Simulation summary

Compound & Space group & Case & Functional & min. E_g^dir (G0W0, HSE06 start) [eV] & Excess of the smallest direct quasiparticle bandgap over the fundamental one in one-shot GW from HSE06 [eV] \\
\hline
Ag2CdGeTe4 & I-4 & start: HSE06 & G₀W₀@HSE06 & 1.03 & 0.00 \\
tetragonal CdAg2SiO4 & I-4 & start: HSE06 & G₀W₀@HSE06 & 3.04 & 0.96 \\